Calculated properties

| Crystal | Symmetry | Theory | Result |
|---|---|---|---|
| BaSrPdAg<sub>3</sub>Ga<sub>4</sub> | I2<sub>1</sub>2<sub>1</sub>2<sub>1</sub>, #24 | HSE06 hybrid DFT | near-Fermi-level density of states (DOS, window half-width ≈ 0.4 eV) 0.428 states/eV per atom |
| Fe<sub>5</sub>CoPd<sub>2</sub>Ni<sub>2</sub> | P4/mmm, #123 | r2SCAN meta-GGA | near-Fermi-level density of states (DOS, window half-width ≈ 0.4 eV) 0.696 states/eV per atom; spin polarization ratio near the Fermi energy -62.12 %; shear modulus (VRH average) 79.34 GPa; VRH-averaged elastic modulus E 208.1 GPa; elastic tensor component C<sub>11</sub> 301.8 GPa; elastic tensor component C<sub>12</sub> 84.90 GPa |
| Hf<sub>2</sub>Nb<sub>3</sub>TiC<sub>6</sub> | C2/m, #12 | r2SCAN meta-GGA | near-Fermi-level density of states (DOS, window half-width ≈ 0.4 eV) 0.295 states/eV per atom |
| Y<sub>2</sub>GaGe<sub>2</sub> | C2/m, #12 | DFT-LDA | near-Fermi-level density of states (DOS, window half-width ≈ 0.4 eV) 0.472 states/eV per atom |